Calculated properties

We ran r²SCAN on YPtGa2Al4 [P4/mmm] and found that its elastic stiffness constant C11 is 185 GPa, its elastic stiffness constant C12 is 47.9 GPa, its elastic stiffness constant C13 is 80.2 GPa, its elastic stiffness constant C33 is 155 GPa, its elastic stiffness constant C44 is 66.4 GPa and its elastic stiffness constant C66 is 47.9 GPa.
We ran r2SCAN+rVV10 on C36H30Cl4O2P2Ti [P-1] and found that its electron DOS mass m_de is 19 m0, its effective conduction band density of states (300 K) is 2e+21 cm⁻³, its energy separation to the next conduction band is 0.12 eV, its effective hole mass is 18 m0, its m*_DOS,h is 9.6 m0 and its effective density of states in the valence band at room temperature is 7.5e+20 cm⁻³.
We ran r²SCAN on Ta2Nb6W [P-1] and found that its formation energy is -0.01 eV per atom.
We ran r2SCAN with spin–orbit coupling on C16H14ClNO3S [P1] and found that its E_g (r2SCAN+SOC) is 2.61 eV.